Calculated properties

Formula & Symmetry & System & Theory & Result & lab value \\
\hline
tetragonal antiperovskite Li$_2$HOCl & - & point defect V$_{Li}^{0}$, 40 atoms/cell & r2SCAN+D3(BJ) & avg. 1NN radial relaxation around the defect (+ outward, − inward) 0.040 angstrom & - \\
CdSn$_4$Se$_5$(110) surface & I4/m & 13.2 Å thick film & DFT-HSE06 & calculated bandgap energy 0.9 eV & - \\
Co$_2$NiPt$_2$ & Amm2 & - & PET-OMat-S (machine-learned potential) & volume per atom 13 Å3/atom & - \\
RhBi$_4$(110) surface & P4/nbm & 19.9 Å thick film & HSE12s & calculated bandgap energy 0.0 eV & bulk RhBi4 (hexagonal): band gap 0 eV (a metal, no gap) \\